Computed values

Q: What does HSE06 give for Fe substituting for Si in BaSi2 (space group P6/mmm) (1 in 24)?
A: The density of states within about 0.4 eV of the Fermi level is 0.376 states/eV per atom, the spin polarisation near the Fermi level is -2.85 %, the net spin moment of the cell is 2.639 μB and the largest spin moment on one atom is 2.963 μB.

Task: estimate the PBEsol result for a substitutional phosphorus impurity at the arsenic site (5-fold site) in LaAs$_5$ (space group P2$_1$/m, No. 11) (site fraction 1/30).
Answer: density of states within about 0.4 eV of the Fermi level 0.215 states/eV per atom

Q: What does MS0 give for a neutral antimony vacancy in Cu$_2$YSb$_2$S$_2$O$_4$ (space group I4/mmm, No. 139) (44-atom supercell)?
A: The density of states within about 0.4 eV of the Fermi level is 0.356 states/eV per atom.

Q: What does BEEF-vdW give for Mo substituting for Ta in Ta2V3Ni (space group R-3m) (1 in 8)?
A: The density of states within about 0.4 eV of the Fermi level is 1.147 states/eV per atom.

Q: What does r2SCAN give for a substitutional calcium impurity at the yttrium site (site 2 of 2) in Pt$_{12}$ScY$_3$ (space group P4/mmm, No. 123) (site fraction 1/6)?
A: The density of states within about 0.4 eV of the Fermi level is 0.652 states/eV per atom.

Q: What does PBEsol give for B2 WMo (space group Pm$\bar{3}$m, No. 221)?
A: The density of states within about 0.4 eV of the Fermi level is 0.538 states/eV per atom.

Task: estimate the rev-vdW-DF2 result for Sn$_2$TaS$_3$Se$_3$ (space group P3m1, No. 156).
Answer: density of states within about 0.4 eV of the Fermi level 0.258 states/eV per atom

Task: estimate the AM05 result for a substitutional antimony impurity at the silicon site in WHfSi (space group Pnma, No. 62) (site fraction 1/8).
Answer: density of states within about 0.4 eV of the Fermi level 0.452 states/eV per atom

Task: estimate the r2SCAN-L result for a neutral tungsten-on-niobium antisite defect in W$_2$NbZrN$_4$ (space group P$\bar{6}$m2, No. 187) (32-atom supercell).
Answer: density of states within about 0.4 eV of the Fermi level 0.323 states/eV per atom

Q: What does r2SCAN+SOC give for a neutral carbon vacancy (next to 1 Ti and 5 Zr) in TiZr$_2$C$_2$ (space group C2/m, No. 12) (30-atom supercell)?
A: The density of states within about 0.4 eV of the Fermi level is 0.503 states/eV per atom.

Task: estimate the HSE06 result for a neutral Au vacancy (site 3 of 4) in Au9AgIn2 (space group P4/mmm) (24-atom cell).
Answer: density of states within about 0.4 eV of the Fermi level 0.258 states/eV per atom

Q: What does r2SCAN give for a neutral S vacancy (site 1 of 3) in NbW3S3Se5 (space group P3m1) (36-atom cell)?
A: The density of states within about 0.4 eV of the Fermi level is 0.283 states/eV per atom.

Task: estimate the HSE06+D3(BJ) result for a substitutional aluminum impurity at the palladium site in Nb$_2$PdS$_4$Se$_2$ (space group C2/m, No. 12) (site fraction 1/5).
Answer: density of states within about 0.4 eV of the Fermi level 0.119 states/eV per atom

Task: estimate the HSE06 result for a substitutional zinc impurity at the silicon site in NiSi (space group Pmmn, No. 59) (site fraction 1/16).
Answer: density of states within about 0.4 eV of the Fermi level 0.166 states/eV per atom

Task: estimate the r2SCAN+SOC result for V substituting for Ta (site 3 of 3) in ZrTa5Al2C4 (space group P-3m1) (1 in 20).
Answer: density of states within about 0.4 eV of the Fermi level 0.272 states/eV per atom

Q: What does r2SCAN give for Al$_4$CoRh$_2$Ru (space group C2/m, No. 12)?
A: The density of states within about 0.4 eV of the Fermi level is 0.193 states/eV per atom.

Q: What does HSE06 give for a neutral S vacancy (site 2 of 2) in Y8SiSe3S4 (space group R-3m) (32-atom cell)?
A: The density of states within about 0.4 eV of the Fermi level is 0.347 states/eV per atom.

Task: estimate the HSE06 result for a substitutional lanthanum impurity at the yttrium site in AlPd$_4$YMg$_2$ (space group R$\bar{3}$m, No. 166) (site fraction 1/4).
Answer: density of states within about 0.4 eV of the Fermi level 0.331 states/eV per atom

Q: What does r2SCAN+SOC give for TiMg$_7$H$_{16}$ (space group Fm$\bar{3}$m, No. 225)?
A: The density of states within about 0.4 eV of the Fermi level is 0.054 states/eV per atom, the largest spin moment on one atom is 1.175 μB and the largest orbital moment on one atom, in size is 0.010 μB.

Task: estimate the PBEsol result for a neutral Ag-on-Ni antisite (6-fold site) in AgNi5Se8 (space group I-4m2) (28-atom cell).
Answer: density of states within about 0.4 eV of the Fermi level 0.657 states/eV per atom

Task: estimate the vdW-DF3-opt2 result for a substitutional sodium impurity at the aluminum site (site 1 of 3) in Al$_5$Mo (space group P6$_3$22, No. 182) (site fraction 1/40).
Answer: density of states within about 0.4 eV of the Fermi level 0.245 states/eV per atom

Q: What does r2SCAN give for Al$_2$Ru$_3$B$_2$ (space group Cmmm, No. 65)?
A: The density of states within about 0.4 eV of the Fermi level is 0.387 states/eV per atom.

Task: estimate the PBEsol result for a substitutional gold impurity at the rhodium site in Rh$_4$TiMg$_3$ (space group P4/mmm, No. 123) (site fraction 1/16).
Answer: density of states within about 0.4 eV of the Fermi level 0.347 states/eV per atom

Task: estimate the mBEEF result for a substitutional calcium impurity at the potassium site in a sheet of OsKOCl$_4$ (site fraction 1/4).
Answer: density of states within about 0.4 eV of the Fermi level 0.479 states/eV per atom, spin polarisation near the Fermi level -29.00 % and largest spin moment on one atom 0.273 μB